compound & symmetry & system & experimental value & method & remark & result \\
\hline
ordered InP0.5Sb0.5 & P-4m2 & - & - & MACE-MPA-0+D3(BJ) (machine-learned potential) & - & lowest zone-centre optic mode frequency (negative when imaginary) 50.03 cm⁻¹ \\
TlAlTi2S6 & Pmm2 & - & - & GGA-PBE & doubtful: it relaxed to a cell whose proportions differ from the given one's by over 8% & lowest zone-centre optic mode frequency (negative when imaginary) 31.87 cm⁻¹ \\
Cd2SeTe & P3m1 & - & - & LAK & - & lowest zone-centre optic mode frequency (negative when imaginary) -45.97 cm⁻¹ \\
Fe2CO & R-3m & - & - & PET-OMat-S (machine-learned potential) & - & lowest zone-centre optic mode frequency (negative when imaginary) -194.9 cm⁻¹ \\
rhombohedral perovskite potassium niobium oxide & - & - & KNbO3 (Amm2): electronic permittivity 4.69, refractive index 2.23; KNbO3 (orthorhombic, Amm2): size of the birefringence 0.1323 (single crystal, at 1064 nm) & LDA & - & lowest zone-centre optic mode frequency (negative when imaginary) 160.3 cm⁻¹; average high-frequency dielectric constant 5.782; isotropically averaged refractive index n(λ → ∞) 2.405; birefringence n∥ − n⊥ relative to the optic axis -0.061 \\
stannite Cu2HgSiTe4 & - & (001)-plane biaxial strain: -1.2% & - & GGA-PBEsol & - & lowest zone-centre optic mode frequency (negative when imaginary) 34.13 cm⁻¹ \\
ordered Ga0.75In0.25Sb & P-43m & - & - & GGA-PBEsol & doubtful & lowest zone-centre optic mode frequency (negative when imaginary) 41.14 cm⁻¹ \\
scandium(III) chloride & R-3 & (0001)-plane biaxial strain: +1.5% & - & PBE+D3(BJ) & - & lowest zone-centre optic mode frequency (negative when imaginary) 77.82 cm⁻¹ \\
zinc(II) oxide & - & under uniaxial strain of +1.5% in the [11-20] direction & - & Tersoff (force field) & - & lowest zone-centre optic mode frequency (negative when imaginary) 135.6 cm⁻¹ \\
Sn3Ge2SiN8 & Pm & - & - & SevenNet-l3i5 (machine-learned potential) & - & lowest zone-centre optic mode frequency (negative when imaginary) 64.80 cm⁻¹ \\
ordered MoS0.5SeTe0.5 & P3m1 & at 8 GPa & - & PBE+D3(BJ) & - & lowest zone-centre optic mode frequency (negative when imaginary) 50.47 cm⁻¹ \\
SnFCl & P4/nmm & - & - & SevenNet-l3i5 (machine-learned potential) & - & lowest zone-centre optic mode frequency (negative when imaginary) -104.0 cm⁻¹ \\
SnPbSSe & R3m & - & - & MACE-MPA-0 (machine-learned potential) & - & lowest zone-centre optic mode frequency (negative when imaginary) 24.79 cm⁻¹ \\
B2 W0.5Mo0.5 & Pm-3m & under uniaxial strain of -3% in the [111] direction & - & EAM (force field) & - & lowest zone-centre optic mode frequency (negative when imaginary) 187.5 cm⁻¹ \\
CdBe4SSe4 & Imm2 & - & - & PET-MAD-S 1.6 (machine-learned potential) & - & lowest zone-centre optic mode frequency (negative when imaginary) 65.63 cm⁻¹ \\
Ge5Si & Imm2 & (001)-plane biaxial strain: +1.5% & - & r²SCAN & - & lowest zone-centre optic mode frequency (negative when imaginary) 86.78 cm⁻¹ \\
wurtzite cadmium(II) sulfide & - & sheared by +2.25% between the [11-20] and [0001] axes & - & Stillinger-Weber (force field) & - & lowest zone-centre optic mode frequency (negative when imaginary) 96.30 cm⁻¹ \\
δ-AuSn & P6_3/mmc & uniaxial strain ∥ [11-20]: +2%, transverse dimensions constant & - & PET-MAD-S 1.6 (machine-learned potential) & - & lowest zone-centre optic mode frequency (negative when imaginary) 39.14 cm⁻¹ \\
FePtNi2 & Pmma & - & - & PET-OMat-S (machine-learned potential) & - & lowest zone-centre optic mode frequency (negative when imaginary) 92.16 cm⁻¹ \\
ZrWS4 & P-6m2 & - & - & GFN1-xTB (tight binding) & doubtful: it relaxed to a cell whose proportions differ from the given one's by over 8% & lowest zone-centre optic mode frequency (negative when imaginary) 24.08 cm⁻¹ \\
In4GaNAs4 & I4mm & - & - & SevenNet-l3i5 (machine-learned potential) & - & lowest zone-centre optic mode frequency (negative when imaginary) -212.5 cm⁻¹ \\
alpha-quartz silicon dioxide & P3_221 & - & - & PET-OMAD-S+D3(BJ) (machine-learned potential) & - & lowest zone-centre optic mode frequency (negative when imaginary) 126.5 cm⁻¹ \\
ordered AlSb0.25As0.75 & P-43m & (001)-plane biaxial strain: +1.5%, cell clamped out of plane & - & GFN1-xTB (tight binding) & - & lowest zone-centre optic mode frequency (negative when imaginary) 31.04 cm⁻¹ \\
L12 TaCo3 & Pm-3m & - & - & SevenNet-0 (machine-learned potential) & - & lowest zone-centre optic mode frequency (negative when imaginary) 107.7 cm⁻¹ \\